Within r2SCAN+rVV10, C₇H₈O₂ [P2₁/c] is found to have a cell volume per atom of 8.3 A^3/atom.
Within HSE06, RbCuMgSe₂ [Cmme] is found to have a calculated bandgap energy of 3.30 eV.
Within r2SCAN+rVV10, LiCeCl₅ [C2/c] is found to have a heat of formation of -2.17 eV per atom.
Within r2SCAN, Ca₂ZnGa [P4/mmm] is found to have a size of the Zn NMR quadrupolar coupling CQ of 3.59 MHz, a highest zero-field quadrupole resonance frequency of the Zn nuclei of 1.08 MHz, a Vzz(Ga) of -3.23 ×10²¹ V/m², a ηQ(Ga) of 0.00, a size of the Ga NMR quadrupolar coupling CQ of 13.4 MHz and a highest zero-field quadrupole resonance frequency of the Ga nuclei of 6.68 MHz.
Ni₂RuRh [I4̄m2] was studied in r2SCAN, where its intensity reflection coefficient at 450 nm equals 75 %, its intensity reflection coefficient at 550 nm equals 78 %, its intensity reflection coefficient at 633 nm equals 79 % and its intensity reflection coefficient at 650 nm equals 78 %.
Within r2SCAN, Mg3NbRh4 [Pmmm] is found to have a ħω_p of 3.75 eV, a Fermi velocity vF (rms) of 4.58 ×10⁵ m/s, a product of resistivity and mean free path of 17.6 ×10⁻¹⁶ Ω m², a minimum plasma frequency of 3.16 eV, a highest plasma frequency ωp in any direction of 4.12 eV and a resistivity–mean free path product along the best axis of 15.2 ×10⁻¹⁶ Ω m².
Within r2SCAN, Y₂MgRu₂ [Immm] is found to have a mean net atomic charge of Y from Bader analysis of 1.52 e, a mean net atomic charge of Mg from Bader analysis of 1.39 e and a mean net atomic charge of Ru from Bader analysis of -2.22 e.
Within r2SCAN+rVV10, HgBrF₅ [C2/c] is found to have an E(VB) − E(VB−1) of 0.28 eV.
SnTaS₂ [P6₃/mmc] was studied in r2SCAN, where its Vzz(S) equals 1.98 ×10²¹ V/m², its ηQ(S) equals 0.00, its size of the S NMR quadrupolar coupling CQ equals 3.32 MHz and its highest zero-field quadrupole resonance frequency of the S nuclei equals 1.66 MHz.
Gd2CI [P63/mmc] was studied in r2SCAN, where its ε1 at 633 nm equals 6.1 and its ε2 at 633 nm equals 4.5.
Ra₄ScWReO₁₂ [R3m] was studied in r2SCAN, where its me* (∥ ab) equals 1.5 m_0.
MnIrSi [Pnma] was studied in r2SCAN, where its second-order elastic constant C44 equals 102 GPa, its second-order elastic constant C55 equals 87.4 GPa and its second-order elastic constant C66 equals 97.6 GPa.
K3Ta2AsSe11 [Cc] was studied in r2SCAN+rVV10 shifted to the HSE06 gap, where its long-wavelength index of refraction equals 2.72, its high-frequency dielectric constant ε∞ equals 7.42, its refractive index n (λ = 589 nm) equals 3.34, its long-wavelength refractive-index anisotropy equals 0.392, its birefringence Δn at 589 nm equals 0.990 and its photon energy at which the direct absorption coefficient reaches 1 μm⁻¹ equals 2.02 eV.
MgCo6Ga6 [Immm] was studied in r2SCAN, where its maximum ρλ over the transport axes equals 20.6 ×10⁻¹⁶ Ω m² and its spin polarisation of the current equals 24 %.
Li₅OsO₅ [C2/m] was studied in r2SCAN, where its mh at 4° to the (001) plane normal equals 4.2 m_0, its hole eff. mass (4° from a) equals 7.0 m_0 and its hole mass along the b-axis equals 8.4 m_0.
Ca₆Ga₂O [P2₁/c] was studied in r2SCAN, where its average QTAIM atomic volume of Ca equals 17.1 Å³, its average QTAIM atomic volume of Ga equals 54.6 Å³ and its average QTAIM atomic volume of O equals 16.9 Å³.